Simulation summary

Formula  Symmetry  Case  Functional  ⁶⁹Ga nuclear quadrupole coupling eQV_zz/h [MHz]  Integrated spin magnetization in the atom's Voronoi volume [electrons]
wurtzite gallium(III) nitride  -  substitutional W on the Ga site, charge +2, spin 1/2, about Cs symmetry, nucleus: Ga with 4 N at 1.92 to 2.03 Å, 3.27 Å from the atom with the most spin, mean of 2 alike  r2SCAN on HSE06 geometries  28.1  0.007
indium gallium zinc oxide  P2/m  substitutional Li on the Zn site neighboring substitutional Li on the Zn site, Ga and Zn ordered in rows, charge -1, spin 1/2, about Cs symmetry, nucleus: Ga with 4 O at 1.84 to 1.86 Å, 2.64 Å from the atom with the most spin  DD-PBE0 on HSE06 geometries  -12.0  -0.003